Simulation summary

Within r²SCAN+rVV10 on r²SCAN geometries, the recoil ejection of MoH from the surface of initially adsorbate-free Mo(110) slab with H added at an areal density of 1.2 nm⁻² (kick along the outward normal to the group MoH as a whole with ligands that it shared with its neighbours, which has 10 Mo-Mo and 2 H-Mo bonds to the surface and whose Mo lies 1.11 Å below the highest atom, 0.84 nm² cell at 0 K) (remark: the same calculation in r2SCAN missed its lab check on differences between elements' cohesive energies) is found to have a rigid separation energy of neutral MoH from the surface (no atoms relaxed) of 8.92 eV.
Within transition-state theory on r²SCAN+rVV10 with RPBE's prefactor, a single Fe adatom at an A step (with a square microfacet) of Ni(111) (remark: this method missed its lab check on barriers; only a scale, as the barrier is under 3 kT) is found to have an adatom jump rate per path on the terrace at 100 °C of 2.1e+11 s⁻¹, an adatom jump rate per path on the terrace at 250 °C of 4.2e+11 s⁻¹ and an adatom jump rate per path on the terrace at 400 °C of 6.2e+11 s⁻¹.